r2SCAN+U run on Mg6Ni4Mn5O20 in #5 (remark: the magnetic order is undecided) finished: site magnetic moment (max.) = 2.66 μ_B, magnetisation μ0M = 0.23 T, energy of the lowest non-ferromagnetic order relative to the ferromagnetic state = -15 meV per magnetic atom
r2SCAN+D4 run on Zn2GaSbSe2 in P-3m1 finished: total magnetic moment per atom = 0.00 Bohr magnetons per atom
DFT-r2SCAN run on Ti15CrGa8 in P-6m2 finished: total magnetic moment per atom = 0.06 Bohr magnetons per atom
DFT-r2SCAN run on Ga7Al4As11 in #44 finished: density ρ = 4.70 g cm⁻³, energy relative to competing phases = 3 meV atom⁻¹, cohesive energy Ec = 3.50 eV per atom
G₀W₀@r2SCAN run on C26H22O2N6S16 in #2 finished: calculated difference between the direct and fundamental G0W0 band gaps without excitonic effects = 0.35 eV
DFT-r2SCAN run on CdZr2O2 in #139 finished: E_form = -2.18 eV per atom
r2SCAN+rVV10 run on Cu2Ge2MoTe5 in P-1 finished: density ρ = 6.46 g cm⁻³, energy relative to competing phases = 72 meV atom⁻¹, cohesive energy Ec = 3.58 eV per atom, DOS at EF = 0.14 per eV per atom
DFT-r2SCAN run on La4NiAu3 in #25 finished: E_form = -0.72 eV per atom
r2SCAN+rVV10 run on NbRuWTe6 in #4 finished: E_form = -0.33 eV per atom
r2SCAN+rVV10 run on PdIn2SiSe6 in P-1 finished: volume per atom = 25.1 Å^3/atom
DFT-r2SCAN run on CrRuAl3 in P4mm finished: E_form = -0.42 eV per atom
r2SCAN+U+rVV10 run on Ba8MgCdSc2Ru2Mo2O24 in #25 finished: site magnetic moment (max.) = 1.52 μ_B, magnetisation μ0M = 0.00 T, energy of the lowest non-ferromagnetic order relative to the ferromagnetic state = -29 meV per magnetic atom
r2SCAN+rVV10 run on LaMgGaTe4 in #23 finished: calculated minimum direct energy gap = 1.32 eV
diffusion Monte Carlo on cohesion (with LDA's fixed nodes) run on Ba2Sb2O5 in #62 finished: DMC cohesive energy = 4.79 eV per atom
DFT-r2SCAN run on CsMn4AsS3 in #63, (010) face finished: surface energy = 0.06 J/m2
r2SCAN+rVV10, harmonic run on PBrCl4 in P4/nmm finished: min. optical phonon freq. at Γ (DFT-r2SCAN, neg. if imag.) = 34 cm-1, r2SCAN maximum zone-center phonon frequency without the nonanalytic correction = 605 cm-1, lowest r2SCAN phonon frequency at zone-boundary points q = G/2 (negative if imaginary) = 20 cm-1, frequency of the leading phonon instability in r²SCAN (negative, 0 if no mode is unstable) = 0 cm-1, maximum phonon frequency (r2SCAN) = 633 cm-1, average phonon frequency (r2SCAN) = 217 cm-1
DFT-r2SCAN run on Ba4Zn3Fe2Si3O16 in #4 finished: total magnetic moment per atom = 0.00 Bohr magnetons per atom
DFT-r2SCAN run on NaLi6Ni2N3 in #164 finished: density ρ = 2.68 g cm⁻³, cohesive energy Ec = 3.20 eV per atom
DFT-r2SCAN run on Mo2Fe2SiAs in #26 finished: total magnetic moment per atom = 0.00 Bohr magnetons per atom
DFT-r2SCAN run on Mg3Be2SiON4 in #156 finished: E_form = -1.47 eV per atom
DFT-r2SCAN run on Mn2TiO6 in #4 finished: total magnetic moment per atom = 0.00 Bohr magnetons per atom
r2SCAN+rVV10 run on CoBTe3 in P21 finished: E_form = -0.04 eV per atom
r2SCAN+rVV10 run on K3CaY3Te7 in R3m finished: volume per atom = 34.9 Å^3/atom
r2SCAN+U run on YCrNbO6 in #14 finished: E_form = -3.00 eV per atom
DFT-r2SCAN run on V3Rh5 in #38 finished: site magnetic moment (max.) = 1.34 μ_B, magnetisation μ0M = 0.00 T, Fermi-level spin polarization magnitude = 0.00 %, energy of the lowest non-ferromagnetic order relative to the ferromagnetic state = -33.9 meV per magnetic atom
DFT-r2SCAN run on Mn2NbSn in #225 finished: DOS at EF = 0.394 per eV per atom
r2SCAN+rVV10 run on La2HfO2(AsO4)2 in Pbcn, no spin finished: density ρ = 6.56 g cm⁻³, cohesive energy Ec = 6.19 eV per atom
DFT-r2SCAN run on Fe3Ga4Al3 in #229 finished: density ρ = 5.69 g cm⁻³, energy relative to competing phases = 189 meV atom⁻¹, cohesive energy Ec = 3.60 eV per atom, DOS at EF = 0.35 per eV per atom
DFT-HSE06 run on YSc3O6 in #11 finished: calculated minimum direct energy gap = 4.27 eV
DFT-r2SCAN run on PmUSn3 in Pmmn (remark: 4f moments left out) finished: total magnetic moment per atom = 0.00 Bohr magnetons per atom
r2SCAN+rVV10 run on Ga2RuO5(O2) in #1 finished: total magnetic moment per atom = 0.00 Bohr magnetons per atom
r2SCAN+U run on NbV7O8 in C2/m finished: bulk modulus = 184 GPa